Simulation summary

When Be16Ge8Si8P31N [No. 1] is calculated with r²SCANh, the theoretical fundamental gap including spin–orbit effects is 1.61 eV, the calculated density is 2.99 g/cc and the energy relative to competing phases is 36 meV/atom.
We ran r²SCANh on Sr20Au7ScO32 [I-42m] and found that its theoretical fundamental gap including spin–orbit effects is 2.79 eV, its calculated density is 6.80 g/cc and its energy relative to competing phases is 33 meV/atom.
When Y12In11AlS36 [Pm] is calculated with HSE06+D3, the theoretical fundamental gap including spin–orbit effects is 3.00 eV, the calculated density is 3.75 g/cc and the energy relative to competing phases is 122 meV/atom.
We ran HSEsol on Mg15Cd8ZnTe8Se16 [P1] and found that its theoretical fundamental gap including spin–orbit effects is 2.49 eV, its calculated density is 4.41 g/cc and its energy relative to competing phases is 60 meV/atom.
When Be16Si16BiAs31 [No. 5] is calculated with r²SCANh, the theoretical fundamental gap including spin–orbit effects is 1.51 eV, the calculated density is 4.26 g/cc and the energy relative to competing phases is 17 meV/atom.
When In31AsSe32S16 [No. 8] is calculated with HSEsol, the theoretical fundamental gap including spin–orbit effects is 1.89 eV, the calculated density is 4.23 g/cc and the energy relative to competing phases is 66 meV/atom.
We ran HSEsol on Mg11Cd4BeTe16 [I-42m] and found that its theoretical fundamental gap including spin–orbit effects is 2.39 eV, its calculated density is 4.41 g/cc and its energy relative to competing phases is 12 meV/atom.
We ran HSE06 on ordered PbZr0.2Ti0.8O3 [No. 35] and found that its theoretical fundamental gap including spin–orbit effects is 3.29 eV, its calculated density is 7.55 g/cc and its energy relative to competing phases is 16 meV/atom.
We ran HSE06 on Sc7Mg48BiLi8O64 [No. 139] and found that its theoretical fundamental gap including spin–orbit effects is 4.36 eV.
When Sn8CuTl7P8S32 [No. 1] is calculated with HSEsol, the theoretical fundamental gap including spin–orbit effects is 2.04 eV, the calculated density is 4.46 g/cc and the energy relative to competing phases is 13 meV/atom.
When Ru15MgC64O64 [No. 12] is calculated with HSE06, the theoretical fundamental gap including spin–orbit effects is 1.85 eV.
When the manganese zirconium tungsten nitride MnZr24W7N48 [No. 8] is calculated with HSE06, the theoretical fundamental gap including spin–orbit effects is 1.35 eV.
When TlLu7Y8O32 [No. 8] is calculated with HSE06, the theoretical fundamental gap including spin–orbit effects is 4.00 eV.
We ran B3LYP on ordered Ag2AlBTe0.125S3.875 [No. 1] and found that its theoretical fundamental gap including spin–orbit effects is 3.08 eV, its calculated density is 4.12 g/cc and its energy relative to competing phases is 102 meV/atom.
When La24ScIn7O48 [Cm] is calculated with r²SCANh, the theoretical fundamental gap including spin–orbit effects is 4.19 eV, the calculated density is 6.28 g/cc and the energy relative to competing phases is 35 meV/atom.
When Al7Cd16BiAg8S32 [No. 121] is calculated with r²SCANh, the theoretical fundamental gap including spin–orbit effects is 1.97 eV, the calculated density is 4.49 g/cc and the energy relative to competing phases is 16 meV/atom.
We ran HSE06 on PdGe64 [R-3m] and found that its theoretical fundamental gap including spin–orbit effects is 0.35 eV.
We ran HSE06+D3 on the bismuth scandium indium sulfide BiSc16In15S48 [No. 1] and found that its theoretical fundamental gap including spin–orbit effects is 2.56 eV, its calculated density is 3.89 g/cc and its energy relative to competing phases is 60 meV/atom.
We ran r²SCANh on Al8Ga7BAs8P8 [No. 1] and found that its theoretical fundamental gap including spin–orbit effects is 1.99 eV, its calculated density is 3.89 g/cc and its energy relative to competing phases is 81 meV/atom.
We ran r²SCANh on SrAg8Cd15Al8S32 [I-4] and found that its theoretical fundamental gap including spin–orbit effects is 2.46 eV, its calculated density is 4.28 g/cc and its energy relative to competing phases is 15 meV/atom.
We ran HSE06 on ordered Cu3Ta0.5Nb0.5Te4 [No. 115] and found that its theoretical fundamental gap including spin–orbit effects is 1.44 eV.
When ordered GdGa0.875Al0.125O3 [No. 2] is calculated with HSE06, the theoretical fundamental gap including spin–orbit effects is 5.86 eV.
We ran HSE06 on CrZr24W7N48 [Cm] and found that its theoretical fundamental gap including spin–orbit effects is 2.49 eV.
When SnZn4Cd8Mg3Te16 [No. 82] is calculated with HSEsol, the theoretical fundamental gap including spin–orbit effects is 0.79 eV, the calculated density is 5.37 g/cc and the energy relative to competing phases is 43 meV/atom.
We ran r²SCANh on Cu7AgGe8O8N8 [No. 8] and found that its theoretical fundamental gap including spin–orbit effects is 2.02 eV, its calculated density is 5.34 g/cc and its energy relative to competing phases is 101 meV/atom.
When Ag16MgCd7Si8S32 [Cm] is calculated with r²SCANh, the theoretical fundamental gap including spin–orbit effects is 2.24 eV, the calculated density is 4.43 g/cc and the energy relative to competing phases is 1 meV/atom.
When Al40Sc24O95Te [No. 1] is calculated with HSE06, the theoretical fundamental gap including spin–orbit effects is 3.59 eV.
When Ti8Ca7GeTe8O48 [No. 149] is calculated with HSEsol, the theoretical fundamental gap including spin–orbit effects is 3.11 eV and the calculated density is 4.67 g/cc.
When Sr15BeIn16O40 [P1] is calculated with r²SCANh, the theoretical fundamental gap including spin–orbit effects is 2.00 eV, the calculated density is 5.71 g/cc and the energy relative to competing phases is 79 meV/atom.
We ran HSE06 on W8Cu3Bi4LiO32 [No. 2] and found that its theoretical fundamental gap including spin–orbit effects is 2.03 eV, its calculated density is 7.80 g/cc and its energy relative to competing phases is 16 meV/atom.
When MgZn15Ga8O16N8 [P1] is calculated with B3LYP, the theoretical fundamental gap including spin–orbit effects is 2.93 eV, the calculated density is 5.51 g/cc and the energy relative to competing phases is 24 meV/atom.
When ordered Mg1.75Cd0.25In2Se4S [No. 156] is calculated with HSE06+D3, the theoretical fundamental gap including spin–orbit effects is 1.55 eV, the calculated density is 4.99 g/cc and the energy relative to competing phases is 49 meV/atom.